First-principles data

| formula | symmetry | case | method | remark | result |
|---|---|---|---|---|---|
| cubic BaO3Zr | Pm-3m | O vacancy hopping, ion charge: -2, path: the easiest | r2SCAN on a learned potential's paths | - | migration energy barrier 0.75 eV |
| TaxCr1−xSi2 (x = 0.222) | P6222 | random alloy | r²SCAN | - | mean first-shell distance R for Ta–Si pairs 2.59 Å; mean first-shell distance R for Cr–Si pairs 2.54 Å |
| Al3Mn | I4/mmm | (112) slab, outermost layer Al3Mn, subsurface Al3Mn | r²SCAN | - | electron work function 4.25 eV |
| Ba2VN3 | Cmce | V vacancy, in the growth that favours it most | r2SCAN with HSE06 band edges | - | formation energy at the VBM for charge state -4 11.90 eV; formation energy at the VBM for charge state -5 14.19 eV |
| BaCuAgSb2 | P4/nmm | (001) surface, ending in Ba over Sb | r2SCAN+rVV10 | - | electron work function 2.16 eV |
| β-N4Si3 | P63/m | H_i–H_i | HSE | - | pairing energy (positive if bound) for H_i (q = +1) + H_i (q = +1) ⇌ (H_i–H_i) (q = +2) -0.84 eV; pairing energy (positive if bound) for H_i (q = -1) + H_i (q = +1) ⇌ (H_i–H_i) (q = 0) 3.03 eV; pairing energy (positive if bound) for H_i (q = -1) + H_i (q = -1) ⇌ (H_i–H_i) (q = -2) -0.37 eV |
| GeLi2S4Sr | I-42m | (100) slab, outermost layer 2 S, subsurface Li2SrGe, from the bulk band edges | r²SCAN | - | E_vac − E_CBM 4.21 eV |
| BiMn7O12 | Cm | (110) slab, outermost layer 2 O, subsurface O | r²SCAN | - | electron work function 5.00 eV |
| Na2Si2O5 | P21/c | (10-2) surface, ending in Na over 2 O, from the bulk band edges | r²SCAN | - | E_vac − E_CBM 1.45 eV |
| AuLaSe2 | Pbcm | (001) slab, outermost layer a half-occupied layer of AuSe, subsurface LaSe, from the bulk band edges | r2SCAN+rVV10 | - | IP 5.79 eV |
| CoFe2Se4 | C2/m | dilute Pd solute | r²SCAN | it replaces Co; with a chemical potential of -0.36 eV for the replaced atom | heat of solution ΔH_sol from the pure element -0.33 eV |
| AgAsO5Ti | C2/c | (100) slab, outermost layer O, subsurface O and AgTiOAs, from the bulk band edges | HSE | - | IP 7.44 eV |
| GexSn1−xSe (x = 0.896) | Pnma | random alloy | HSE | - | computed SOC-corrected band gap 1.37 eV; computed band-gap bowing 0.01 eV |
| orthorhombic BaSi2 | Pnma | Sb_Si defect, 4c site (0.41, 0.25, 0.59), most favorable growth conditions for this defect | r2SCAN with HSE06 band edges | - | defect formation energy with EF halfway between the VBM and CBM 0.98 eV |
| FeGeV2 | Ama2 | (011) slab, outermost layer a half-occupied layer of Fe, subsurface V2Ge and, on the other side, outermost layer a half-occupied layer of Fe, subsurface VFeGe | r²SCAN | - | average surface energy 2.12 J/m2; half the trace of the mean surface stress tensor (tensile positive) 1.8 N/m |
| orthorhombic F3Y | - | interstitial Zr (Zr_i) diffusion, net charge +4 | HSE | The lowest form's or the saddle's largest moves, in the smaller cell and then in HSE06, add up to over 0.8 Å, so HSE06's value is less sure | migration barrier along [0 1 0] 1.57 eV |